DFT results

| Crystal | Symmetry | System | Method | Remark | Result |
|---|---|---|---|---|---|
| gaseous TiCl(OH) | - | name: chloro(hydroxo)titanium | binary-encounter-Bethe (BEB) theory on Hartree-Fock orbitals with an ωB97M-V threshold | not checked against measurements; Hartree-Fock's electronic state may differ from DFT's | total electron-impact ionization cross section at 8 eV 0.0255 Å²; total electron-impact ionization cross section at 10 eV 0.194 Å²; total electron-impact ionization cross section at 12 eV 0.365 Å²; total electron-impact ionization cross section at 15 eV 1.53 Å²; total electron-impact ionization cross section at 20 eV 3.54 Å²; total electron-impact ionization cross section at 30 eV 6.09 Å² |
| a-SiOCN (11 at.% H, Si40O40N18C10H14 supercell) | - | one CH4 molecule, most stable site in a single supercell, center 2.76 Å from the nearest unperturbed host atom, shortest guest–host distance d(H–H) = 2.24 Å | r2SCAN on r2SCAN+rVV10 geometries | not checked against measurements; the glass is a bond-switching model | energy of solution from the gas phase (negative if energetically favourable) -0.13 eV |
| H-precovered 4H-SiC(000-1) surface with bilayer steps, bare only where the reaction needs open sites | - | reaction SiH4(g) → SiH3* + H* (dissociative adsorption; SiH3 goes to the C atom and H to the Si atom) at an atom of a step's edge and a top atom bonded to it (bare Si and bare C), surface cell area 2.62 nm² | r2SCAN+rVV10 | - | d(Si–C) at the TS (bond formed) 2.68 Å; d(H–Si) at the TS (bond formed) 1.76 Å; transition-state interatomic distance of the Si–H bond broken in the reaction 1.60 Å; minimum possible magnitude of the imaginary frequency at the saddle point 150 cm^-1 |
| CH3NC(CH3)NC adsorbed on the Ru(0001) surface | - | - | rev-vdW-DF2 | this method missed its lab check | formation energy referenced to gas-phase CH4, NH3 and H2 3.69 eV |
| amorphous In-Ga oxide (In:Ga = 3:1) | - | O atom (bonded to 1 In and 2 Ga; to 2 In and 1 Ga without the defect; 2.91 Å from the defect) at an O vacancy holding one H (charge -1; as H on metal; the missing O was bonded to 3 In and 1 Ga; nearest metals In at 2.1 Å, Ga at 2.2 Å, In at 2.5 Å, In at 2.7 Å and In at 3.7 Å) | r2SCAN meta-GGA | not checked against measurements; a learned potential made the glass; it may ionize in a larger cell; metals trap two of the electrons, and in HSE06 such forms are almost never as stable as charge +1; without the cell's charged background, about 0.2 eV higher per unit of positive charge; with the core hole its sign may differ | O 1s BE shift (initial state only) vs. mean O BE of the defect-free film 0.37 eV; initial-state ΔBE(O 1s) vs. the same atom without the defect 0.43 eV |
| elementary step MoF5* → MoF4* + F* on B-covered Mo(110) with 23.2 preadsorbed B atoms per nm² | - | 1.12 nm² surface supercell | r2SCAN+rVV10//rev-vdW-DF2 | the same calculation in rev-vdW-DF2 missed its lab check on clean surfaces' barriers; an adsorbed state may be short-lived; a ligand has nearly left the adsorbed molecule; the saddle has no imaginary mode on a rigid slab | reverse activation energy relative to the separately adsorbed products 1.48 eV |
| a-SiO2 surface, OH coverage 4.1 nm⁻² | - | etch step (*O)2Si(OH)2 + HF(g) → (*O)2SiF(OH) + H2O(g) (HF replacing OH, with a neighbouring group of the surface as the proton's relay), site with one Si atom initially bonded to four O atoms (1.60, 1.63, 1.64, 1.64 Å), 1.45 nm² surface cell | RPBE//r2SCAN+rVV10 | not checked against measurements; one patch of a glass that a learned potential made; one site of one small amorphous model; the surface is metastable, as it has a lower form | binding energy of the reactant on the surface before reaction (negative if bound) -0.46 eV; energy of the separated products relative to the separated reactants -0.24 eV; best-site net reaction energy including product desorption, relative to the separated reactants -0.41 eV; ΔE_rxn (separated reactants → adsorbed products, before desorption) 0.17 eV |
| Cl substituting for Ru at the Σ3 (112)[1-10] symmetric tilt grain boundary in CsCl-type RuAl | - | segregant areal density 2.29 nm^-2 | r2SCAN + Landauer transport | this method missed its lab check on pure metals' clean boundaries; may not be converged | added area-specific resistance vs. the undoped boundary 0.79 fΩ m²; area-specific resistance 1.44 fΩ m²; electron reflection coefficient R (mean) 66.4 %; Landauer conductance per unit area 0.4595 ×10¹⁵ S/m² |
| H loss from CH3CH2CH2* to give CH3CHCH2* and H* on the N-terminated (10-11) facet of epsilon-TaN | - | - | optB88-vdW//rev-vdW-DF2 | the same calculation in rev-vdW-DF2 missed its lab check | intrinsic activation energy of the surface step, from the adsorbed reactant 0.27 eV |
| OH on Ir(111) with 7.8 preadsorbed CH per nm² | - | 1.03 nm² surface supercell | optB88-vdW//rev-vdW-DF2 | the same calculation in rev-vdW-DF2 missed its lab check on clean surfaces | formation energy ΔEf with respect to gaseous H2O and H2 0.19 eV; adsorption energy difference from the bare surface (positive if weaker) 0.01 eV |
| clean Ge(001)-2×1 | - | reaction AsH3(g) → AsH2* + H* (dissociative adsorption) at the two atoms of one dimer (bare Ge and bare Ge), 2.56 nm² cell | HSE06-D3(BJ)//r2SCAN+rVV10 | r2SCAN+rVV10 missed its lab check on barriers | surface reaction barrier from the adsorbed reactant, E_act 0.80 eV; ETS − E(separated reactants) -0.17 eV; reverse barrier 1.67 eV |
| oxygen vacancy in 1:3:6 amorphous In-Ga-Zn oxide (In:Ga:Zn cation ratio) | - | average over sites | DD-PBE0 + transition-state theory with r2SCAN prefactors | a learned potential made the glass; not checked against measurements | lg(k/s⁻¹) of lowest-barrier vacancy hopping at 100 °C in charge state +2 3.1; lg(k/s⁻¹) of lowest-barrier vacancy hopping at 250 °C in charge state +2 6.0; lg(k/s⁻¹) of lowest-barrier vacancy hopping at 400 °C in charge state +2 7.6 |
| amorphous InGaZnO4 quenched at 3 K/ps | - | O atom (of a hydroxyl; neighbours Zn at 1.96 Å (which has 4 O), Zn at 2.01 Å (5 O); H at 0.968 Å; 0.97 Å from the defect) at an O vacancy holding two H (charge +2; as one H on metal and a hydroxyl; the missing O was bonded to 1 In, 1 Ga and 1 Zn; nearest metals In at 2.0 Å, Ga at 2.0 Å, Zn at 2.5 Å, Zn at 2.9 Å and Ga at 2.9 Å) | HSE06 ΔSCF on r2SCAN geometries | a learned potential made the glass; without the cell's charged background, about 0.2 eV higher per unit of positive charge | oxygen 1s core-level binding energy minus its mean value in the film without defects 1.12 eV |
| the gas-phase dissociation Al(C5Me5)Me2 → Al(C5Me5)Me + CH3 | - | - | B2GP-PLYP-D3(BJ)//ωB97X-D3(BJ) | not checked against measurements | dissociation energy at 0 K 3.22 eV |
| the reaction Cu(CF3C(O)CC(CF3)O)* → Cu* + CF3C(O)CC(CF3)O* on Al-terminated θ-CuAl2(001) | - | - | harmonic transition-state theory on rev-vdW-DF2 | this method missed its lab check on barriers; the surface itself rearranges | log10(k_rev/s⁻¹) at 300 °C, per site at unit coverages 6.0 |
| one adsorbed copper atom at a step with a triangular microfacet (B type) on the (111) surface of aluminum | - | - | GGA-PBEsol | - | total-energy difference, adatom at the base of the step minus adatom on the terrace -0.937 eV |
| reaction HCl* → Cl* + H* on Al/Ni-terminated NiAl(110) precovered with 8.5 Cl per nm² | - | 0.94 nm² surface supercell | rev-vdW-DF2 | the barrier may be too high, as the path starts above the reactants' lowest state | stretched Cl-H bond length in the TS geometry (bond breaking) 1.49 Å; rigid-slab imaginary frequency at the first-order saddle point, given as a positive number 568 cm^-1; net Bader charge on the adsorbate in the activated complex -0.30 e; ΔZPE‡ (forward) -0.07 eV |
| gaseous ZrCl(NH2)⁺ | - | doublet, cation of: amidochlorozirconium | ωB97X-D3(BJ) | - | Zr–Cl distance 2.264 Å; Zr–N distance 1.950 Å; Cl-Zr-N bond angle 108 ° |
| gas-phase dissociative electron attachment e⁻ + Cu(OH)(Me-amd) → Cu(OH) + Me-amd⁻ | - | Me-amd: N,N'-dimethylacetamidinato | ωB97M-V//ωB97X-D3(BJ) | not checked against measurements | thermodynamic energy threshold E_thr at 0 K 0.97 eV |
| bond scission in SiH2Cl2* yielding SiH2Cl* + Cl* on Si-terminated TiSi(210) (axes chosen so that b < c < a) | - | - | harmonic transition-state theory on rev-vdW-DF2 | this method missed its lab check on barriers; it probably has a faster way to split | 200 °C forward rate constant, log10(k/s⁻¹) 11.3; 300 °C forward rate constant, log10(k/s⁻¹) 11.5; 400 °C forward rate constant, log10(k/s⁻¹) 11.7; log10(k_rev/s⁻¹) at 300 °C, per site at unit coverages 8.2; log10 of the reaction probability per incident gas molecule at 300 °C 0.0 |
| unsupported (011) nanosheet comprising 8 cationic layers of m-HfO2 (P21/c) | - | peroxo groups on both surfaces from 1 additional O per 37 Å² on each | HSE06 on r2SCAN+rVV10 geometries | this method missed its lab check; the k-mesh can miss a band edge | ionisation energy from the bulk band edge (mean of both faces) 8.43 eV |
| gas-phase dissociative electron attachment e⁻ + Ir(C5Me5)(CO)2 → Ir(C5Me5)(CO)⁻ + CO | - | - | PBE0-D3(BJ)//ωB97X-D3(BJ) | not checked against measurements | thermodynamic energy threshold E_thr at 0 K 1.74 eV |
| a-Si3N4 with 4.3 NH2/nm² and 4.3 NH/nm² | - | Mo(CO)6 adsorbed on a full inhibitor layer of butyltrihydroxysilane (bound by Si(nBu)(OH)3 + NH2* → SiC4H11O3* + NH3; 3.4 per nm²), less one molecule per cell,, cell footprint 1.16 nm², gas pressure set to 10 Pa | transition-state theory on r2SCAN+rVV10 | not checked against measurements; one patch of a glass that a learned potential made; the reference layer relaxed to a lower form; the slab has a lower form; with estimated vibrations | log10 of the equilibrium site occupancy (fraction of sites) by the intact molecule at 250 °C, neglecting reactions -5.4 |
| Al in place of Ti in the a-SiO2 stack between TiN(001) electrodes, with an added 1.7 O/nm² | - | interface 1, electrode-side interfacial plane, coordination 5 N, 8.6×10^13 cm^-2 | r2SCAN meta-GGA | one site in one model | shortest bond length of the Al atom, to N 1.98 Å; net Bader charge of the Al atom 2.51 e |
| the gas-phase reaction CH3CH2SH + cyclo[NHSiH2NHSiH2] → CH3CH2SSiH2NHSiH2NH2 | - | second reactant: a molecular model of a silazane ring of two Si; surface modeled: silicon nitride | transition-state theory with Eckart tunneling on r2SCAN-D4//ωB97X-D3(BJ) | not checked against measurements; a structure keeps a stray imaginary mode | log₁₀ of the rate coefficient in cm³ molecule⁻¹ s⁻¹ at 100 °C in the high-pressure limit -24.5; log₁₀ of the rate coefficient in cm³ molecule⁻¹ s⁻¹ at 200 °C in the high-pressure limit -22.7; log₁₀ of the rate coefficient in cm³ molecule⁻¹ s⁻¹ at 300 °C in the high-pressure limit -21.4; log₁₀ of the rate coefficient in cm³ molecule⁻¹ s⁻¹ at 400 °C in the high-pressure limit -20.5 |
| Mg and Si co-doped wurtzite AlN (16.7% and 16.7% of cation sites, respectively) | - | (0001) film, +2% biaxial strain, one Al32Mg8Si8N48 SQS | r2SCAN meta-GGA | not checked against measurements | a-axis length 3.183 Å; c lattice parameter 4.928 Å |
| Ti2Ag | I4/mmm, #139 | at the r2SCAN equilibrium geometry | r2SCAN meta-GGA | - | mean Fermi velocity vF 4.68 ×10⁵ m/s |
| O vacancy with 2 Al in place of Zr and Hf beside it near the interface of orthorhombic Hf0.5Zr0.5O2(100) on amorphous SiO2 | - | depth into orthorhombic Hf0.5Zr0.5O2 from interface 1: 0.7 Å | r2SCAN meta-GGA | one site in one model; a metastable level in HSE06; includes a wider rearrangement of the stack; the same calculation in HSE06 missed its lab check | thermodynamic transition level (-1/-2) with respect to the valence band maximum of orthorhombic Hf0.5Zr0.5O2 4.17 eV |
| Cu | Fm-3m, #225 | unsupported (111) film with a thickness of 0.62 nm, made, 3 atomic planes, ordered array of 9 N adatoms per nm² on the upper surface | r2SCAN meta-GGA | the adsorbed layer is unstable against desorbing as molecules | relaxed d_1,2 (top layer = 1) 2.094 Å; relaxed d_2,3 (top layer = 1) 2.032 Å |
| interstitial H in amorphous In-Zn oxide (In:Zn = 1:2) | - | 156-atom sample no. 6 | DD-PBE0 | a learned potential made the glass; the activation energy is too high, to judge by measurements | effective long-range hopping barrier with the deepest site as energy zero, charge +1 1.37 eV |
| bilayer of WSSe (S-W-Se from the bottom) on MoSSe (Se-Mo-S from the bottom) in AbA BcB stacking | - | sites labeled bottom to top, uppercase for anions and lowercase for cations, strained to the same lattice parameter | r2SCAN+rVV10 | not checked against measurements | calculated band gap 0.9 eV |
| the reaction CHCO* → CH* + CO* on Ni(111) | - | - | optB88-vdW//rev-vdW-DF2 | the same calculation in rev-vdW-DF2 missed its lab check | intrinsic activation energy of the surface step, from the adsorbed reactant 0.30 eV |